Calculated properties

amorphous indium gallium oxide with an atomic In:Ga ratio of 2:1, O atom (neighbours In at 2.08 Å (which has 5 O), In at 2.15 Å (5 O), In at 2.24 Å (6 O)), non-defective cell, melt-quench realization 4, spectrum broadened by 1 eV, photon energies calibrated using the experimental ZnO peak | r²SCAN with half a core hole (remark: such values missed their lab check; a learned potential made the glass) | onset of the O K-edge absorption (where the cross-section reaches 0.25 Mb) 530.31 eV | centroid of the O K-edge absorption (over 528 to 548 eV) 537.93 eV | peak energy of the O K-edge absorption (1st of 4 peaks) 532.0 eV | peak energy of the O K-edge absorption (2nd of 4 peaks) 536.0 eV | peak energy of the O K-edge absorption (3rd of 4 peaks) 537.5 eV | peak energy of the O K-edge absorption (4th of 4 peaks) 539.5 eV
low-density amorphous InGaZnO4 (5.24 g/cm³), mean spectrum of 8 random O atoms, non-defective cell, melt-quench realization 6, spectrum broadened by 1 eV, photon energies calibrated using the experimental ZnO peak | r²SCAN with a full core hole (remark: such values missed their lab check; a learned potential made the glass) | onset of the O K-edge absorption (where the cross-section reaches 0.25 Mb) 532.16 eV | centroid of the O K-edge absorption (over 528 to 548 eV) 538.50 eV | peak energy of the O K-edge absorption (1st of 2 peaks) 534.4 eV | peak energy of the O K-edge absorption (2nd of 2 peaks) 536.5 eV
amorphous In-Ga-Zn oxide (In:Ga:Zn = 3:2:1), O atom (of those within 4 Å) whose 1s level changes most at an O vacancy (charge 0) | LAK with a full core hole on r²SCAN geometries (remark: such values missed their lab check; a learned potential made the glass; some sites may ionize in a larger cell; some sites aren't minima in HSE06; some sites include a lasting rearrangement of the glass) | onset of the O K-edge absorption (where the cross-section reaches 0.25 Mb, with 1 eV broadening, calibrated to ZnO's measured peak, mean over the 7 sites where it's bonded to 1 In, 1 Ga and 1 Zn) 531.61 eV | centroid of the O K-edge absorption (over 528 to 548 eV, with 1 eV broadening, calibrated to ZnO's measured peak, mean over 32 sites) 538.45 eV | centroid of the O K-edge absorption (over 528 to 548 eV, with 1 eV broadening, calibrated to ZnO's measured peak, lowest of 32 sites) 537.80 eV | centroid of the O K-edge absorption (over 528 to 548 eV, with 1 eV broadening, calibrated to ZnO's measured peak, highest of 32 sites) 539.19 eV | scatter (1σ) of the centroid of the O K-edge absorption (over 32 sites) 0.34 eV | centroid of the O K-edge absorption (over 528 to 548 eV, with 1 eV broadening, calibrated to ZnO's measured peak, mean over the 7 sites where it's bonded to 2 In and 1 Ga) 538.38 eV
amorphous indium gallium oxide with an atomic In:Ga ratio of 1:5, O atom (neighbours Ga at 1.93 Å (which has 5 O), Ga at 1.96 Å (4 O), In at 2.10 Å (6 O), In at 2.28 Å (6 O); 3.58 Å from the defect) at an O vacancy (charge +2; the missing O was bonded to 3 Ga; nearest metals Ga at 1.6 Å, Ga at 2.4 Å, Ga at 3.1 Å, In at 3.3 Å and Ga at 3.6 Å), 1 eV smearing, energy calibration from the experimental ZnO peak position | r²SCAN with half a core hole (remark: such values missed their lab check; a learned potential made the glass; includes a lasting rearrangement of the glass) | onset of the O K-edge absorption (where the cross-section reaches 0.25 Mb) 532.50 eV | centroid of the O K-edge absorption (over 528 to 548 eV) 538.96 eV | peak energy of the O K-edge absorption (1st of 4 peaks) 534.6 eV | peak energy of the O K-edge absorption (2nd of 4 peaks) 536.6 eV | peak energy of the O K-edge absorption (3rd of 4 peaks) 540.4 eV | peak energy of the O K-edge absorption (4th of 4 peaks) 546.2 eV